DFT results

## amorphous In2O3, In atom (bonded to 6 O; 2.63 Å from the defect) at interstitial H (charge -1; as a hydroxyl; nearest metals In at 2.4 Å, In at 2.6 Å, In at 2.6 Å, In at 2.9 Å and In at 2.9 Å)
r2SCAN results
remark: such values missed their lab check, which had only other elements; a learned potential made the glass; it may ionize in a larger cell; metals trap two of the electrons, and in HSE06 such forms are almost never as stable as charge +1; includes a lasting rearrangement of the glass
indium-115 quadrupolar coupling C_Q: -320 MHz
EFG asymmetry parameter η: 0.53

## amorphous ternary oxide containing indium and zinc in a mole ratio of 2 to 1, In atom (bonded to 5 O; to 4 O without the defect; 3.74 Å from the defect) at an O vacancy with one H 3.3 Å away (charge -1; as H on metal; the missing O was bonded to 3 In and 1 Zn; the metals nearest to the vacant site are In at 1.8 Å, In at 1.9 Å, In at 2.0 Å, In at 3.4 Å and In at 3.5 Å)
LAK on r2SCAN geometries results
remark: such values missed their lab check, which had only other elements; a learned potential made the glass; metals trap two of the electrons, and in HSE06 such forms are almost never as stable as charge +1
indium-115 quadrupolar coupling C_Q: 249 MHz